Simulation summary

Within PBEsol, In6WO12 in R-3, no. 148 (under biaxial strain of +2.4% in the (10-10) plane) (remark: doubtful) is found to have a hole effective mass (harmonic mean over directions) of 4.437 m0. Pb2SiGe2 in R3m, no. 160 (cell parameters taken from Sn2SiGe2) was studied in TASK, where its density of states N(E) averaged over approximately EF ± 0.2 eV equals 0.144 states/eV per atom.